Computed values

Lu8Bi7O28(AsO4) (space group C2) by r2SCANh => total magnetic moment per atom 0.0 μB/atom
RbNb3O6(TeO3)2 (space group Pbcm) by r2SCAN => total magnetic moment per atom 0.0 μB/atom
Cs16Ag8BiSc7Br48 (space group Fm-3m) by HSEsol => total magnetic moment per atom 0.0 μB/atom
CuZn2InS4 (space group I-4) by r2SCAN => total magnetic moment per atom 0.0 μB/atom